1. vacuum-separated ZrO₂ (111) slab containing 4 cation planes and constructed from the non-centrosymmetric orthorhombic structure (space group Pca2_1), spontaneous polarization along c, positive termination gains 1 F⁻ and negative termination has 1 O swapped for F, both per 46 Å²: r²SCAN+rVV10 (remark: not checked against measurements) σ_surf along the 7.17 Å cell vector (tension-positive convention) 4.24 N/m, surface stress ⊥ 7.17 Å cell edge (+ tensile, − compressive) 2.97 N/m, surface shear stress magnitude along the 7.17 Å cell vector 0.17 N/m